Calculated properties

Within optB86b-vdW, Sc₂MoAl₂Ga (space group C2/m, no. 12) is found to have a mean density of states in a window of roughly ±0.4 eV centred on EF of 0.735 states/eV per atom. Within HSE06 hybrid DFT, CrAu₃ (space group Pm3̄m, no. 221) (remark: not the ground state) is found to have a mean density of states in a window of roughly ±0.4 eV centred on EF of 0.321 states/eV per atom and a largest atomic spin magnetic moment of 4.241 μB. Zn4InHg3Al4 (space group I4mm) was studied in r2SCAN meta-GGA (remark: doubtful), where its mean density of states in a window of roughly ±0.4 eV centred on EF equals 0.300 states/eV per atom. Within r2SCAN+D3(BJ), Hf2TaNbS4Se4 (space group C2/m) is found to have a mean density of states in a window of roughly ±0.4 eV centred on EF of 0.401 states/eV per atom. Within DFT-LDA, AlB₃PNAs₂ (space group Cm, no. 8) is found to have a mean density of states in a window of roughly ±0.4 eV centred on EF of 0.072 states/eV per atom and a highest Gamma-point phonon wavenumber of the calculated cell of 761.1 cm-1. LaScS2 (space group P4/mmm) was studied in rev-vdW-DF2, where its mean density of states in a window of roughly ±0.4 eV centred on EF equals 0.666 states/eV per atom and its ScS–LaS mixing energy (Fm3̄m endmembers as reference) equals 171.2 meV/atom. Within DFT-LDA, Mn2Fe4AlIn5 (space group I4/mmm) is found to have a mean density of states in a window of roughly ±0.4 eV centred on EF of 1.116 states/eV per atom, a near-EF spin polarization of -47.94 % and a largest atomic spin magnetic moment of 2.901 μB. Sc₃Hf₂AlRh₆ (space group Immm, no. 71) (-1.2% equibiaxial strain in (010)) was studied in AM05, where its mean density of states in a window of roughly ±0.4 eV centred on EF equals 0.621 states/eV per atom. Within LAK, ordered LaSn₀.₅Ge₀.₅ (space group Pm, no. 6) is found to have a mean density of states in a window of roughly ±0.4 eV centred on EF of 0.678 states/eV per atom. BaCaAu4Si4 (space group Cmmm) was studied in optB88-vdW, where its mean density of states in a window of roughly ±0.4 eV centred on EF equals 0.334 states/eV per atom. Within optB86b-vdW, TiRh₂Sn (space group Fmmm, no. 69) is found to have a mean density of states in a window of roughly ±0.4 eV centred on EF of 0.631 states/eV per atom. Within r2SCAN meta-GGA, ordered Ta₀.₂₅Nb₀.₇₅Pt (space group Fmm2, no. 42) is found to have a mean density of states in a window of roughly ±0.4 eV centred on EF of 0.773 states/eV per atom, a highest Gamma-point phonon wavenumber of the calculated cell of 230.4 cm-1 and a NbPt–TaPt mixing energy (Pmma endmembers as reference) of -2.350 meV/atom. Ti6HfNb2In3 (space group Cmmm) (+2.4% biaxial strain in the (001) plane) was studied in r2SCAN meta-GGA, where its mean density of states in a window of roughly ±0.4 eV centred on EF equals 1.132 states/eV per atom, its E_strain equals 8.892 meV/atom and its mean in-plane stress σ∥ (positive = tensile) equals 3.274 GPa. AuGeSb (space group P213) (on the lattice of AuSnSb) was studied in r2SCAN+rVV10, where its mean density of states in a window of roughly ±0.4 eV centred on EF equals 0.441 states/eV per atom. Within HSE06 hybrid DFT, Ti₂PbO₂ (space group I4/mmm, no. 139) (remark: doubtful: the cell isn't fully relaxed) is found to have a mean density of states in a window of roughly ±0.4 eV centred on EF of 0.162 states/eV per atom, a near-EF spin polarization of 31.50 % and a largest atomic spin magnetic moment of 0.734 μB. Ba₂SrLa₃Ca₆ (space group I4mm, no. 107) was studied in r2SCAN meta-GGA, where its mean density of states in a window of roughly ±0.4 eV centred on EF equals 1.418 states/eV per atom, its highest Gamma-point phonon wavenumber of the calculated cell equals 150.7 cm-1 and its BaSr₂Ca₃–BaLa₂Ca₃ mixing energy (P4/mmm endmembers as reference) equals 14.43 meV/atom. Pd₃Au₃Cu₃In₂Sn (space group P1̄, no. 2) was studied in HSE06 hybrid DFT, where its mean density of states in a window of roughly ±0.4 eV centred on EF equals 0.303 states/eV per atom and its PdAuCuIn–PdAuCuSn mixing energy (Pmmm endmembers as reference) equals 0.396 meV/atom. Within HSE03, Sc₂Co₅IrB₄ (space group Cmmm, no. 65) is found to have a mean density of states in a window of roughly ±0.4 eV centred on EF of 0.256 states/eV per atom. Within GGA-PBEsol, Ti6CoCuRh4 (space group I4/mmm) is found to have a mean density of states in a window of roughly ±0.4 eV centred on EF of 1.163 states/eV per atom, a near-EF spin polarization of 6.22 % and a highest Gamma-point phonon wavenumber of the calculated cell of 277.1 cm-1. Within DFT-LDA, Pt₄PdAu (space group P2/m, no. 10) is found to have a mean density of states in a window of roughly ±0.4 eV centred on EF of 1.342 states/eV per atom. Within GGA-PBEsol, Au₄Ca₄BiSb₃ (space group P4̄3m, no. 215) is found to have a mean density of states in a window of roughly ±0.4 eV centred on EF of 0.104 states/eV per atom, a Voigt–Reuss–Hill shear modulus of 30.58 GPa, a Hill-averaged Young's modulus of 79.14 GPa, a highest Gamma-point phonon wavenumber of the calculated cell of 207.1 cm-1, an AuCaBi–AuCaSb mixing energy (F4̄3m endmembers as reference) of 1.861 meV/atom and an isotropic Poisson ratio (VRH) of 0.294. Within optB88-vdW, Nb₄Co₃Ir₅ (space group P2/m, no. 10) is found to have a mean density of states in a window of roughly ±0.4 eV centred on EF of 1.348 states/eV per atom, a near-EF spin polarization of -4.47 % and a largest atomic spin magnetic moment of 0.346 μB. Within WC, LiCu₃ (space group R3̄m, no. 166) is found to have a mean density of states in a window of roughly ±0.4 eV centred on EF of 0.285 states/eV per atom. Sn3TiS7Te (space group P3m1) was studied in r2SCAN+D3(BJ), where its mean density of states in a window of roughly ±0.4 eV centred on EF equals 0.177 states/eV per atom, its Voigt–Reuss–Hill shear modulus equals 22.12 GPa, its Hill-averaged Young's modulus equals 54.88 GPa, its C11 equals 128.1 GPa, its C12 equals 34.79 GPa and its C13 equals 10.73 GPa. Within AM05, Fe₃GaSi₂ (space group P6/mmm, no. 191) (+1.6% equibiaxial strain in (0001)) is found to have a mean density of states in a window of roughly ±0.4 eV centred on EF of 0.584 states/eV per atom and a largest atomic spin magnetic moment of 1.547 μB. VPdPt2 (space group P4/mmm) was studied in GGA-PBEsol, where its mean density of states in a window of roughly ±0.4 eV centred on EF equals 1.014 states/eV per atom, its near-EF spin polarization equals 67.69 %, its highest Gamma-point phonon wavenumber of the calculated cell equals 236.0 cm-1, its largest atomic spin magnetic moment equals 1.342 μB and its VPt₃–VPd₃ mixing energy (Pm3̄m endmembers as reference) equals -16.23 meV/atom. Ba2SrCa7Cd2 (space group I4mm) was studied in rev-vdW-DF2, where its mean density of states in a window of roughly ±0.4 eV centred on EF equals 1.207 states/eV per atom. Ti2Mo2S5Se3 (space group P3m1) (+3.38% shear strain between [11-20] and [1-100]) was studied in BEEF-vdW, where its mean density of states in a window of roughly ±0.4 eV centred on EF equals 0.276 states/eV per atom. Within r2SCAN meta-GGA, Rh₃Ga (space group Fmmm, no. 69) is found to have a mean density of states in a window of roughly ±0.4 eV centred on EF of 0.819 states/eV per atom and a highest Gamma-point phonon wavenumber of the calculated cell of 250.6 cm-1. ordered Hf₀.₇₅Zr₀.₂₅GeSb (space group I4mm, no. 107) (pressurized to 4 GPa) was studied in r2SCAN+SOC, where its mean density of states in a window of roughly ±0.4 eV centred on EF equals 0.316 states/eV per atom. Within r2SCAN meta-GGA, CaPd₂Pb (space group Immm, no. 71) is found to have a mean density of states in a window of roughly ±0.4 eV centred on EF of 0.458 states/eV per atom and a highest Gamma-point phonon wavenumber of the calculated cell of 204.1 cm-1. Within TASK, cubic perovskite BaNbO3 (space group Pm-3m) is found to have a mean density of states in a window of roughly ±0.4 eV centred on EF of 0.249 states/eV per atom.